Calculated properties

compound, space group, theory, result
Nb₂Ge, I4/mcm, DFT-r2SCAN, "electrons per atom (filled shells, Nb 4d) 4.3; band centre from the Fermi level (filled shells, Nb 4d) -2.30 eV; electrons per atom (filled shells, Ge 4s) 1.2; band centre from the Fermi level (filled shells, Ge 4s) -9.89 eV; electrons per atom (filled shells, Ge 4p) 2.8; band centre from the Fermi level (filled shells, Ge 4p) -4.01 eV"
NbPd3, P63/mmc, DFT-r2SCAN, plasma frequency 3.94 eV; rms Fermi velocity 3.90 ×10⁵ m/s; resistivity times mean free path 14.9 ×10⁻¹⁶ Ω m²; lowest plasma frequency 3.11 eV; highest plasma frequency 4.29 eV; resistivity times mean free path along best axis 12.5 ×10⁻¹⁶ Ω m²
Sr₃Pt₄Ga₄, Immm, DFT-r2SCAN, interband ε2 (0.5 eV) 77; interband ε2 (0.75 eV) 36; interband ε2 (1 eV) 23; interband ε2 (1.25 eV) 19; interband ε2 (1.5 eV) 18; interband ε2 (2 eV) 13
TiTaPd4, P4/mmm, DFT-r2SCAN, mean Bader basin volume (Ti) 9.8 Å³; mean Bader basin volume (Ta) 12.9 Å³; mean Bader basin volume (Pd) 17.6 Å³
La₂B₈O₁₅, P2/c, DFT-r2SCAN, elastic constant (C46) 20.3 GPa
K₂CrPN₄, I-4, DFT-r2SCAN, calculated band gap 0.0 eV
ScSi₂, Cmcm, DFT-r2SCAN, reflectance (450 nm) 47 %; reflectance (550 nm) 52 %; reflectance (633 nm) 55 %; reflectance (650 nm) 56 %
Na₃Sr₃AlAs₄, P6₃mc, r²SCAN+rVV10, hole mass (in the ab plane) 1.4 m_e; hole mass (along c) 0.29 m_e
Rb₂MgThTe₄, P2/m, r²SCAN+rVV10 shifted to the HSE06 gap, refractive index at 589 nm (perpendicular to the ab plane) 2.60; refractive index at 589 nm (along a) 2.91; refractive index at 589 nm (along b) 2.92
V10Si6P, P-31m, DFT-r2SCAN, resistivity times mean free path along worst axis 19.1 ×10⁻¹⁶ Ω m²; spin polarisation of current -19 %
LuPd₃, Pm-3m, DFT-r2SCAN, elastic constant (C11) 194 GPa; elastic constant (C12) 126 GPa; elastic constant (C44) 81.3 GPa
Fr₂RbHg₂F₇, I4/mmm, DFT-HSE06, calculated least direct gap 4.67 eV; calculated band gap with spin-orbit coupling 2.90 eV; calculated least direct gap with spin-orbit coupling 4.54 eV
Y₂AgSi, Amm2, DFT-r2SCAN, mean Bader basin volume (Y) 17.1 Å³; mean Bader basin volume (Ag) 30.3 Å³; mean Bader basin volume (Si) 30.6 Å³
PdCu₃Ga₃, P6₃/m, DFT-r2SCAN, absorption of a small sphere in water (400 to 700 nm) 14 μm²/μm³; absorption of a small sphere in water (700 to 1350 nm) 5.0 μm²/μm³
AgAlSeS, Cc, DFT-r2SCAN, "band centre from the valence band top (filled shells, S 3p) -3.19 eV"
Zn(HSeO₃)₂, P2₁/c, DFT-r2SCAN, distance to the next valence band 0.00 eV
Hf₂PdCu₃, P4mm, DFT-r2SCAN, nearest neighbours (Cu–Cu) 2.67 Å; nearest neighbours (Hf–Cu) 2.67 Å; nearest neighbours (Pd–Cu) 2.74 Å
La₁₀S₁₉, P4₂/n, DFT-r2SCAN, energy above hull 0.0 meV/atom; cohesive energy 5.51 eV/atom; density 4.82 g/cm³
Sr2Cu4ZnSi3, P-4m2, DFT-r2SCAN, volume 17 Å³/atom
RbNaTlSb, R3m, r²SCAN+rVV10, calculated least direct gap 1.17 eV; calculated band gap with spin-orbit coupling 0.49 eV
Sr₂Ni₃PdSn₄, P-4m2, DFT-r2SCAN, mean Bader charge (Sr) 1.39 e; mean Bader charge (Ni) -0.56 e; mean Bader charge (Pd) -0.82 e; mean Bader charge (Sn) -0.07 e
Y₄ZnInO, Cmcm, DFT-r2SCAN, nearest neighbours (Y–O) 2.31 Å; nearest neighbours (Y–Zn) 2.98 Å; nearest neighbours (Y–In) 3.06 Å
Sr₃Fe₂PtO₉, P-3m1, r²SCAN+U, volume 12 Å³/atom
Cs₂KGaAs₂, Ibam, r²SCAN+rVV10 shifted to the HSE06 gap, refractive index at 589 nm (along a) 3.19; refractive index at 589 nm (along b) 3.07; refractive index at 589 nm (along c) 3.34